{"compound": "distorted form of the adsorbate-free c-TaN(100) surface", "system": "surface Ta atom (bonded to 5 N, and to O of the adsorbate; 0.4 Å below the adsorbate-free surface's top heavy atom; one of 2 alike) beside intact adsorbed O3, 0.65 nm⁻² coverage", "method": "RPBE ΔSCF on r2SCAN+rVV10 geometries", "remark": "its lab check passed, but had no case like this; the thin slab distorts; the surface is metastable, as it has a lower form; the slab is probably too thin, so it may be 0.4 eV off; at best metastable, as a reacted form is lower", "Ta 4f7/2 binding energy shift relative to the substrate peak [eV]": -0.10}